Relaxed structures from a DFT study of the gas-phase protolysis Rh(EtCp)(chd) + HCOOH → Rh(HCOO)(chd) + EtCpH; EtCpH: 1-ethylcyclopentadiene, chd: 1,3-cyclohexadiene

They can include metastable forms and fragments. Learned potentials proposed many of the starting structures.

A free molecule (7 C, 9 H, 2 O and 1 Rh atoms, singlet), relaxed in ωB97X-D3(BJ):
19
pbc="F F F"
Rh 0.381 0.855 -0.506
C 0.833 0.47 1.474
H 1.625 1.049 1.957
C -0.502 0.997 1.357
H -0.754 1.986 1.749
C -1.358 0.264 0.498
H -2.289 0.755 0.195
C -1.365 -1.253 0.471
H -1.829 -1.581 -0.472
H -2.017 -1.624 1.281
C 0.065 -1.816 0.594
H 0.317 -2.424 -0.288
H 0.161 -2.484 1.468
C 1.082 -0.696 0.711
H 2.131 -0.985 0.582
O -0.269 1.812 -2.321
C 0.887 1.634 -2.801
H 1.131 2.032 -3.807
O 1.769 1.009 -2.145

The reactants' complex (14 C, 19 H, 2 O and 1 Rh atoms, singlet), relaxed in ωB97X-D3(BJ):
36
pbc="F F F"
Rh 0.522 -0.482 -0.148
C -2.053 1.329 2.039
H -3.115 1.457 2.297
H -1.483 2.084 2.603
H -1.921 1.559 0.971
C -1.58 -0.087 2.363
H -2.237 -0.828 1.879
H -1.666 -0.268 3.45
C -0.161 -0.369 1.945
C 0.396 -1.671 1.695
H -0.141 -2.616 1.755
C 1.771 -1.495 1.357
H 2.471 -2.288 1.097
C 2.086 -0.1 1.45
H 3.066 0.346 1.282
C 0.898 0.588 1.828
H 0.797 1.66 1.992
C 0.885 0.024 -2.151
H 1.697 0.699 -2.434
C -0.4 0.514 -1.742
H -0.623 1.582 -1.68
C -1.275 -0.508 -1.252
H -2.176 -0.158 -0.734
C -1.423 -1.831 -1.984
H -2.093 -1.7 -2.853
H -1.92 -2.551 -1.315
C -0.044 -2.356 -2.416
H 0.156 -3.338 -1.961
H 0.004 -2.506 -3.51
C 1.046 -1.389 -1.986
H 2.07 -1.768 -2.082
O 0.018 3.625 -0.042
C 1.178 3.698 -0.354
H 1.707 4.65 -0.564
O 2.012 2.665 -0.5
H 1.531 1.829 -0.296
